Simulation summary

Calculations on the (110) surface of CrRu5Si4 [P4/mmm] (8.2 Å film) with GGA-PBEsol (remark: not the ground state) yield a specific surface energy of 2.14 J/m2.
Calculations on the NiPtW (100) surface [#107] (4.1 Å slab) with r²SCAN yield a specific surface energy of 2.74 J/m2.
Calculations on Ni at the Ru position (Ni_Ru) in Pd7Ru [#225] (substitution level 1/4) with HSE06 (remark: doubtful) yield a substitution energy of -0.64 eV.
Calculations on Mg at the Sc position (Mg_Sc) in InRu3Sc4 [#123] (substitution level 1/16) with r²SCAN yield a lattice parameter along the a axis of 4.572 angstrom, a lattice constant c of 6.717 angstrom, an average nearest-neighbor distance at the 13-coordinate dopant site of 2.965 angstrom and a lattice volume change on a per-atom basis of -0.572 %.
With r²SCAN+SOC, we obtain for Ga substituting for Si (site 1 of 4) in Sn4Si4C3Ge5 [P1] (1 in 8) (remark: doubtful: it includes the strain energy of another functional's geometry) a substitution energy of -0.44 eV.
Calculations on the Al3CoNi2Zr3 (10-10) surface [#189] (5.9 Å slab) with LDA yield a calculated band gap of 0.00 eV.
With r²SCAN+D3(BJ), we obtain for Cd substituting for Bi (site 2 of 3) in nevskite (BiSe) [P-3m1] (1 in 18) (remark: doubtful) a substitution energy of -0.44 eV.
Calculations on CoP2Ru [#11] with HSE06 yield an average DOS within approximately ±0.2 eV of the Fermi level of 0.146 states/eV per atom.